[r2SCAN+U] monoclinic MnHPO4 in C2/c: density = 3.32 g/cm³, energy above competing phases = 7 meV/atom
[DFT-r2SCAN] hexagonal Ga3Sr2Si in P-6m2: density = 4.61 g/cm³, cohesive energy = 3.37 eV/atom, states at Fermi level = 0.36 per eV per atom
[DFT-PBE] tetragonal BiCaK in P4/nmm: density = 3.83 g/cm³, energy above competing phases = -63 meV/atom, cohesive energy = 2.48 eV/atom
[r2SCAN+rVV10] Mn4PdTe4 in I-42m: density = 6.02 g/cm³, energy above competing phases = 88 meV/atom, cohesive energy = 3.60 eV/atom
[DFT-r2SCAN] orthorhombic ZnCs2S2 in Ibam: density = 4.06 g/cm³, energy above competing phases = -55 meV/atom, cohesive energy = 3.01 eV/atom
[DFT-r2SCAN] cubic BiHgBaRb in F-43m: density = 6.71 g/cm³, energy above competing phases = 8 meV/atom, cohesive energy = 2.11 eV/atom
[DFT-PBE] tetragonal AuLaO in P4/nmm: density = 9.27 g/cm³, energy above competing phases = -19 meV/atom, cohesive energy = 5.69 eV/atom
[r2SCAN+U] Y3CrO6 in R3: density = 5.26 g/cm³, energy above competing phases = 116 meV/atom